Computed values

With rev-vdW-DF2, we obtain for the band of the bend of OH bonded to two Al (the higher in wavenumber of 2 such; one mode per cell) at the reacting site after the step O-H* + RuCp2 → O-Ru(C5H5)* + CpH on hydroxylated alpha-Al2O3 (0001) carrying 15.3 × 10¹⁴ bridging OH/cm² (1.4 nm² surface cell) (remark: such values missed their lab check in r2SCAN+rVV10; the product may have lower forms; less sure, as it couples to atoms that were held) a harmonic vibrational frequency of 783 cm^-1. With DFT-r2SCAN, we obtain for an In atom (bonded to 7 O; to 6 O without the defect; 3.39 Å from the defect) at interstitial H (charge +1; as a hydroxyl; nearest metals Ga at 2.5 Å, In at 2.6 Å, In at 2.8 Å, In at 2.8 Å and In at 3.1 Å) in non-crystalline In–Ga–Zn oxide with [In]:[Ga]:[Zn] = 2:3:1 (remark: not checked against measurements; a learned potential made the glass; without the cell's charged background, about 0.2 eV higher per unit of positive charge; with the core hole its sign may differ) an In 1s binding energy shift without final-state effects, relative to the In average in the defect-free film of 0.25 eV and an initial-state indium 1s core-electron binding energy minus that of the same atom without the defect of 0.02 eV. Calculations on vacancy-mediated Ir diffusion in NbC [Fm-3m] (C-site substitutional–vacancy pair, vacancy also on the C site) with optB86b-vdW on r2SCAN geometries (remark: not checked against measurements) yield a binding energy of the solute–vacancy pair (positive values mean binding) of 0.02 eV. With harmonic transition-state theory on optB88-vdW//rev-vdW-DF2, we obtain for the reaction MoH2(EtCp)* → MoH(EtCp)* + H* on Mo(110) (remark: the same calculation in rev-vdW-DF2 missed its lab check on barriers; an adsorbate's ring lies on the surface, and has nearly left its metal) a log10 of the reverse rate coefficient in s⁻¹ per surface site at 300 °C, for unit coverages of the reacting species of 11.0. With r2SCAN+rVV10//rev-vdW-DF2, we obtain for CCHCHCC(ads) → CHCC(ads) + CHC(ads) on Mo5Si3(110) with Si termination (remark: not checked against measurements) a reaction energy for separately adsorbed reactants and products of 0.67 eV. Calculations on the reaction H2* + F* → HF* + H* on Si-terminated HfSi(210) (axes b < c < a) with harmonic transition-state theory on RPBE//rev-vdW-DF2 yield a base-10 logarithm of the per-site forward rate constant in s⁻¹ at 200 °C and unit coverages of -5.4, a base-10 logarithm of the per-site forward rate constant in s⁻¹ at 300 °C and unit coverages of -2.3, a base-10 logarithm of the per-site forward rate constant in s⁻¹ at 400 °C and unit coverages of -0.2 and a log10 of the reverse rate coefficient in s⁻¹ per surface site at 300 °C, for unit coverages of the reacting species of 9.7. With rev-vdW-DF2 with HSE06 band edges, we obtain for Ru substituting for Si (Ru_Si) in ZrSiO4 [I41/amd] (chemical potentials referenced to the elemental phases) (remark: not checked against measurements) an energy of defect formation with the Fermi level at the gap centre of 8.72 eV and an energetically most favorable charge state, Fermi level halfway between VBM and CBM of 0.00 e. Calculations on an H atom (neighbours In at 1.92 Å (which has 5 O), In at 1.96 Å (4 O); nearest O at 2.67 and 2.75 Å) at interstitial H (charge -1; as H on metal; nearest metals In at 1.9 Å, In at 2.0 Å, In at 3.0 Å, Zn at 3.5 Å and Zn at 3.6 Å) in amorphous In-Ga-Zn oxide (In:Ga:Zn = 2:1:3) with DFT-r2SCAN (remark: such values missed their lab check, which had only other elements; a learned potential made the glass; usually not the lowest form at this charge; includes a lasting rearrangement of the glass) yield a ²H quadrupole coupling constant C_Q of 0.063 MHz and an asymmetry ηQ of the quadrupole coupling tensor of 0.04. Calculations on the reaction SiH2I2* → SiHI2* + H* on Si-terminated Mo3Si(110) precovered with 8.9 Cl per nm² (1.35 nm² cell) with optB88-vdW//rev-vdW-DF2 (remark: the same calculation in rev-vdW-DF2 missed its lab check on clean surfaces' barriers; the surface itself rearranges; the barrier may be too high, as the path starts above the reactants' lowest state; the layer rearranges into a higher form than its reference, and a lower one may exist) yield a reverse reaction barrier with respect to separately adsorbed products of 1.83 eV. Calculations on a singly coordinated O with a dangling bond, bonded to one Si, near the SiO2/Si(111) interface, interface model 2 (0.7 Å into the amorphous SiO2 from interface 2, total charge 0, reaction: O-H → bare O + H in a nearby bond) with RPBE + transition-state theory with a kT/h prefactor (remark: one path at one site in one model; not checked against measurements) yield a log10(kf/s⁻¹) with zero-point energy correction at 125 °C of -18.1, a log10(kf/s⁻¹) with zero-point energy correction at 400 °C of -5.2, a log10 of the backward rate constant in s⁻¹, including ZPE correction, at 125 °C of 5.2 and a log10 of the backward rate constant in s⁻¹, including ZPE correction, at 400 °C of 8.6. Calculations on the aqueous cleavage of the Mo-O bond of MoO2(OH)-OMoO2OH (a cluster model of MoO3) by HF2⁻ (1 further explicit water, etchant at 1 mol/L, a path on which the metal first binds the new group) with ωB97M-V/SMD//B3LYP-D4 (remark: this method missed its lab check; includes the metal's uptake of water; the metal may hold too few waters; with so few waters the separated reactants lie too high, so the etchant seems too reactive; forms with a further bridge, which can be much lower, were left out) yield a G(reactant complex) − G(separated reactants) at 25 °C of -8.9 kJ/mol, a G(TS1) − G(separated reactants) for Mo–F bond formation with H transfer at 25 °C of 4.2 kJ/mol, a ΔG(INT1) at 25 °C relative to separated reactants (scissile bond intact, incoming non-water ligand coordinated to the metal) of -35.6 kJ/mol, a Gibbs free energy of TS2 (Mo–F bond formation with H transfer) relative to the separated reactants at 25 °C of -23.7 kJ/mol, a G(INT2) − G(separated reactants) at 25 °C (bond intact, new non-aqua ligand on the metal) of -46.9 kJ/mol and a Gibbs free energy of TS3 (Mo-O bond cleavage and H transfer) relative to the separated reactants at 25 °C of -14.4 kJ/mol. With DD-r2SCAN, we obtain for substitutional Zn (Zn_C) in C [Fd-3m] (spin state with total moment 1 μB for defect charge -1 and 0 μB for defect charge -2) a mass-weighted displacement ΔQ between charge states -1 and -2 of 0.59 amu^½ Å and a max. atomic displacement, -1/-2 of 0.06 Å. Calculations on a C atom (bonded to 2 C and O) of intact adsorbed hexafluoroacetylacetone (enol) on bare Ge(100) p(2×2) surface with tilted dimers (areal coverage of 0.78 per square nanometer) with r2SCAN+rVV10 yield a minimum C–C bond length of 1.34 Å, a maximum bond distance r_max(C–C) of 1.51 Å, a bond distance R(C–O) of 1.35 Å and a vertical distance above the highest heavy atom of the adsorbate-free surface of 1.9 Å. With HSE06-D3(BJ)//r2SCAN+rVV10, we obtain for the reaction GeCl4(g) + H* → GeCl3* + HCl(g) (exchange with a surface group; the two bonds swap partners) at a surface Si atom on Si(111) surface covered with adsorbed hydrogen (1.15 nm² supercell) (remark: not checked against measurements) an E_ads before reaction (negative = bound) of -0.43 eV, an energy of reaction between isolated reactants and isolated products of -0.42 eV, a reaction energy from separated reactants to adsorbed products, before desorption of -0.68 eV and a desorption energy E_des (gaseous product) of 0.26 eV. Calculations on the gas-phase proton-transfer reaction Al(CH3)2Cl + PH3 → Al(CH3)(PH2)Cl + CH4 with PW6B95-D3(BJ)//ωB97X-D3(BJ) (remark: the same calculation in ωB97M-V missed its lab check on activation energies) yield an enthalpy of the singlet transition state relative to the separated reactants at 298 K of 90.0 kJ/mol. Calculations on an O vacancy with 2 N in place of 2 O beside it near the interface of SiO2 on the polar faces of GaN (0.7 Å into the amorphous SiO2 from interface 1, the Ga face, (0001), of GaN against SiO2) with DFT-HSE06 (remark: one site in one model; a metastable level; involves a charge at which two N have bonded as N2 or its anion; the defect moves or rebonds away from this site; includes a wider rearrangement of the stack; its depth differs with its charge; this method missed its lab check) yield an Et − Ev (+3/+2), GaN of 1.49 eV.